Computed values

K3Cu3P2 in R-3m, #166 (light: 638, lifetime: 1, gap: HSE06, bands: semilocal, shift: -0.3) was studied in HSE06, with a shift set by hand (remark: with an input set by hand), where its computed absorber band gap in the cell equals 1.80 eV.

CuFe(CO3)2 in C2/m, #12 was studied in r2SCAN+U+rVV10, where its density equals 3.51 g/cm3 and its decomposition energy ΔEd (compound minus competing phases) equals 115 meV/atom.

ErY3Cu4Ge4 in P-3m1, #164 was studied in r2SCAN+rVV10, where its average volume per atom equals 18.9 Å³/atom.

Ba2ZrMoO6 in P4/mmm was studied in HSE, where its maximum local magnetic moment equals 1.05 μ_B, its saturation magnetic polarisation Js equals 0.00 T and its energy by which FM order is favored over the best competing order equals -34 meV per magnetic atom.